Calculated properties

[PBE0-D3(BJ)] gas-phase reaction Bi(OtBu)3 → Bi(OtBu)2 + OtBu: Bi-O bond distance to the departing ligand in the reactant complex = 2.075 Å, sum of Wiberg-Mayer bond orders to the leaving ligand = 0.69, reciprocal of the compliance constant of the bond that breaks = 238 N/m, Bader charge of the leaving ligand in the reactant = -0.61 e, De to unrelaxed fragments = 295 kJ mol⁻¹